Simulation summary

When the Ge_{Ga} defect (10-fold site) in Sc₃Cu₂Ga₃ (space group #63) (1 in 18) is calculated with MACE-MPA-0 (machine-learned potential), the substitutional energy is -0.24 eV. When the B_{O} defect in MgZr₃O (space group #221) (1 in 8) is calculated with DFT-HSE06 (remark: doubtful: it includes the strain energy of another functional's geometry), the substitutional energy is 3.60 eV. We ran PET-OMat-S (machine-learned potential) on the Ta_{Hf} defect in HfZrTiTe₆ (space group #156) (1 in 4) (remark: doubtful: it includes the strain energy of another functional's geometry) and found that its substitutional energy is 1.53 eV. When the W_{Mo} defect (6-fold site) in Mo₃C₂Si (space group #194) (1 in 24) is calculated with DFT-HSE06 (remark: doubtful: the cells may differ in a second way, such as a distortion that only some of them made, so their differences needn't come from the stated change), the substitutional energy is 0.11 eV. When the Zn_{Al} defect (site 4 of 5) in Ca₂AgAl₇ (space group #21) (1 in 21) is calculated with DFT-r2SCAN (remark: doubtful: it includes the strain energy of another functional's geometry), the substitutional energy is -0.28 eV. We ran PET-OMAD-S (machine-learned potential) on the Mo_{Ti} defect in Zr₃Ti₃Ge₂P (space group #189) (1 in 9) and found that its substitutional energy is 0.67 eV. We ran MACE-MPA-0 (machine-learned potential) on the Zn_{Rh} defect in Mn₂Ir₉Rh (space group #123) (1 in 4) and found that its substitutional energy is -0.16 eV. We ran rev-vdW-DF2 on Cd substituting for In in AgInHfS4 (space group Imma) (1 in 4) and found that its substitutional energy is 0.91 eV.